r²SCAN run on NbSe2S2 in C2/m finished: mean atomic volume = 26.5 Å³ per atom
r²SCAN run on Nd4Si2O7Te2S in I41/amd finished: mean atomic volume = 17.4 Å³ per atom
r²SCAN run on GaAlO3 in R32 finished: mean atomic volume = 9.1 Å³ per atom
r²SCAN run on Nb2WO8 in Pmn21 finished: mean atomic volume = 14.0 Å³ per atom
r²SCAN run on Mg29Hf6BiN4 in P2/m finished: mean atomic volume = 20.6 Å³ per atom
HSE run on Ag2BeGeS4 in Pmn21 finished: mean atomic volume = 19.9 Å³ per atom
HSEsol run on CdGaF5 in C2/c finished: mean atomic volume = 13.4 Å³ per atom
r2SCAN+rVV10 run on BiAl2Te4 in P4/nnc finished: mean atomic volume = 33.4 Å³ per atom
r²SCAN run on Cd7(BO3)4 in P21/c finished: mean atomic volume = 12.8 Å³ per atom
r²SCAN run on Hf2CSb2 in P-3m1 finished: mean atomic volume = 21.4 Å³ per atom
r²SCAN run on InAl(BO3)2 in R32 finished: mean atomic volume = 9.2 Å³ per atom
r²SCAN run on Na14Tl in P42/mnm finished: mean atomic volume = 35.5 Å³ per atom
r²SCAN run on HfTaMo2C4 in Pnnm finished: mean atomic volume = 10.9 Å³ per atom
r2SCAN+rVV10 run on Hg2SbF6 in P-1 finished: mean atomic volume = 16.8 Å³ per atom
r²SCAN run on Mo6Ni3GaN2 in R32 finished: mean atomic volume = 12.3 Å³ per atom
r²SCAN run on ScZr4N in C2/c finished: mean atomic volume = 20.4 Å³ per atom